At the r2SCAN meta-GGA level, PtTlH4 in C2/c shows a volume of 14.1 Å³/atom.
According to r2SCAN+U, iron tetrafluoride in P212121 has a volume of 12.3 Å³/atom.
According to r2SCAN+U, tungsten pentoxide in Cmmm has a volume of 13.4 Å³/atom.
According to r2SCAN+U+rVV10, F11 O1 V3 in P1 has a volume of 12.1 Å³/atom.
According to r2SCAN meta-GGA, Cu3 Nb1 Zn2 in P4/mmm has a volume of 13.2 Å³/atom.
At the r2SCAN meta-GGA level, Ni4 Pd1 Y1 in F-43m shows a volume of 13.6 Å³/atom.
According to r2SCAN meta-GGA, α-cerium trialuminide in P63/mmc has a volume of 21.2 Å³/atom.
According to r2SCAN meta-GGA, Cs3 F4 Rb1 in I4/mmm has a volume of 26.1 Å³/atom.
According to r2SCAN+U, K2 Na2 Nb1 O12 W3 in Pmm2 has a volume of 12.2 Å³/atom.
At the r2SCAN meta-GGA level, CaAg2Au in Cmcm shows a volume of 21.5 Å³/atom.
At the r2SCAN meta-GGA level, Cu2 Pt5 Y2 Zn1 in P4/mbm shows a volume of 16.5 Å³/atom.
According to r2SCAN meta-GGA, Cs2 Nd1 Np1 O6 in Fm-3m has a volume of 17.6 Å³/atom.
According to r2SCAN meta-GGA, F8 Hg1 Li1 Zn2 in Cmmm has a volume of 12.5 Å³/atom.
At the r2SCAN meta-GGA level, Ir1 O4 Ti1 in Cmmm shows a volume of 10.6 Å³/atom.
At the r2SCAN meta-GGA level, Gd5Ge3C in P63/mcm shows a volume of 23.3 Å³/atom.
According to r2SCAN meta-GGA, Ac1 Bi1 O6 Sn1 in P-31c has a volume of 15.7 Å³/atom.